First-principles data

Calculations on a P substitutional on Mg in rock-salt MgSe (1 in 16) with HSE06 (remark: doubtful: it includes the strain energy of another functional's geometry) yield a substitution energy E$_{sub}$ of 4.81 eV.